According to RPBE on rescaled r2SCAN geometries, (0001) cleavage with Fe replacing Ru atoms at the fracture plane in hexagonal Ru [P6₃/mmc, hexagonal] (3.95 Fe atoms/nm² (1 per 4 primitive surface cells), charge-neutral supercell, cleaved between atomic layers 2.13 Å apart) (remark: not checked against measurements) has a change in work of separation per Fe solute atom vs. the undoped crystal, without surface relaxation of -0.36 eV, a maximum traction under rigid separation (estimated at the r2SCAN peak-traction opening) of 33.2 GPa and an estimated change in peak cohesive stress (σ_max − σ_max,pure)/σ_max,pure at the r2SCAN peak-traction opening of -4.9 %.